{"formula": "corundum-type indium(III) sulfide", "case": "-1% biaxial strain parallel to (11-20)", "xc": "MACE-MPA-0 (machine-learned potential)", "frequency of the lowest Γ-point optical mode (negative values denote imaginary frequencies) [cm^-1]": 59.15}
{"formula": "Tl2PdBr6", "sg": "Fm-3m, #225", "xc": "rMS-RPBEl", "electron effective mass [m_e]": 0.66}
{"formula": "ordered Ti2Mo0.5W0.5Al3", "sg": "C2/m, #12", "xc": "DFT (LDA)", "remark": "doubtful: it includes the strain energy of another functional's geometry", "ΔE_mix vs. Cmmm Ti2MoAl3 and Cmmm Ti2WAl3 [meV per atom]": 0.229}
{"formula": "ordered Mg0.25Cd0.75Se", "sg": "P3m1, #156", "xc": "optB86b-vdW", "calculated minimum vertical band gap [eV]": 0.821}
{"formula": "ZnPt5Se", "sg": "P4/mmm, #123", "xc": "DFT-PBEsol", "electrical resistivity at 300 K [μΩ-cm]": 38}
{"formula": "AlLiTe2O8", "sg": "C2/m, #12", "xc": "DFT-PBEsol", "formation enthalpy [eV/atom]": -1.4}
{"formula": "Ga7P6As", "sg": "R3m, #160", "xc": "PET-MAD-S 1.6 (machine-learned potential)", "frequency of the lowest Γ-point optical mode (negative values denote imaginary frequencies) [cm^-1]": 41.54, "isotropic average of the lattice thermal conductivity tensor at 300 K [W m-1 K-1]": 44.30, "lattice contribution to the thermal conductivity normal to the c axis at 300 K [W m-1 K-1]": 49.08, "κph ∥ c at 300 K [W m-1 K-1]": 34.75, "lattice thermal conductivity (κxx + κyy + κzz)/3 at 300 K with one isotope per element [W m-1 K-1]": 46.40}
{"formula": "tetragonal germanium arsenide", "xc": "GAM", "N(E) within ~0.2 eV of EF [states/eV per atom]": 0.307, "Fermi velocity averaged over the Fermi surface [10⁵ m/s]": 11.53, "intraband plasma frequency ωp (isotropic average) [eV]": 7.119, "ωp (basal plane) [eV]": 8.568, "Drude plasma energy ħω_p along the c axis [eV]": 2.288, "product of resistivity and electron mean free path, averaged over directions [10⁻¹⁶ Ω m²]": 12.20}
{"formula": "Cs3SO4Br", "sg": "P-43m, #215", "xc": "DFT-HSE06", "calculated bandgap [eV]": 4.9}
{"formula": "ZnZr2Cd2", "sg": "I4/mmm, #139", "case": "at the lattice parameters of Mg2Zr2Zn", "xc": "DFT-HSE06", "N(E) within ~0.2 eV of EF [states/eV per atom]": 0.566}
{"formula": "SnPbGe2Te6", "sg": "P312", "case": "+1% biaxial strain in the (0001) plane", "xc": "r2SCAN+rVV10", "unit-cell parameter a [angstrom]": 7.304, "unit-cell parameter c [angstrom]": 7.345, "ρ [g/cc]": 6.053, "average nearest-neighbor distance [angstrom]": 2.665, "min. Te–1NN distance [angstrom]": 2.589, "longest Te bond length in the first coordination shell [angstrom]": 2.589}
{"formula": "HfOHI", "sg": "R-3m, #166", "xc": "r2SCAN+D3(BJ)", "formation enthalpy [eV/atom]": -1.8}